DFT results

a-HfO$_{2}$ (6.7 OH/nm²), reaction [C8H17O3P]H* + HfCp(NMe2)3 → [C8H17O3P]Hf(C5H5)(NMe2)2* + HNMe2 (HfCp(NMe2)3 = (cyclopentadienyl)tris(dimethylamido)hafnium) at a full inhibitor layer of octylphosphonic acid (bound by OctPO3H2 + OH* → PC8H17O3* + H* + H2O; 5.0 per nm²), 1.19 nm² surface unit cell by r²SCAN+rVV10 (remark: not checked against measurements; from a constrained structure, not a true saddle; one patch of a glass that a learned potential made; the reference layer relaxed to a lower form) → apparent activation energy relative to the separated reactants 6.97 eV, reaction barrier from the adsorbed state 7.60 eV